Computed values

D022 titanium trialuminide (space group I4/mmm), dilute Zn solute | DFT-r2SCAN | solution energy of Zn on the Ti site: 0.76 eV | solution energy of Zn on the Ti site at saturation: 0.76 eV | relaxation volume of Zn on the Ti site: 1.0 Å3